First-principles data

[GGA-PBEsol] Hf3Re [No. 71]: formation energy per atom = -0.18 eV/atom
[r²SCANh] SrGeS2 [No. 14]: formation energy per atom = -1.40 eV/atom
[r²SCAN+rVV10] CsP2 [No. 11]: formation energy per atom = -0.49 eV/atom
[r2SCAN meta-GGA] AlVO4 [Cc]: formation energy per atom = -2.82 eV/atom
[r²SCAN+rVV10] BaPdBi [No. 62]: formation energy per atom = -0.82 eV/atom
[r²SCAN+rVV10] K2HfP2 [No. 72]: formation energy per atom = -0.83 eV/atom
[r2SCAN meta-GGA] LiPt2Zn [No. 139]: formation energy per atom = -0.64 eV/atom
[HSE06 hybrid DFT] Bi(CO3)F [Fdd2]: formation energy per atom = -1.54 eV/atom
[r²SCAN+rVV10] Li2Si5O11 [No. 5]: formation energy per atom = -2.93 eV/atom
[GGA-PBEsol] RbK4BH4 [No. 59]: formation energy per atom = -0.23 eV/atom
[r2SCAN meta-GGA] Li7Zn5Ge3 [P-43m]: formation energy per atom = -0.31 eV/atom
[HSE06+D3] cesium chromium trichloride [No. 140]: formation energy per atom = -1.89 eV/atom